Calculated properties

With r2SCAN with independent particles and HSE06's gap, we obtain for Zn2TiGeN4 (Pc) (gap: HSE06, wavelength: 589, thickness: 500) a difference in optical absorption threshold between polarizations of 0.11 eV, an α(589 nm) of 0.00 per μm, a theoretical maximum solar cell efficiency for a film 500 nm thick of 0.0 %, an electronic contribution to the relative permittivity at the independent-particle level of 5.79 and an Abbe number V_d of 21.3.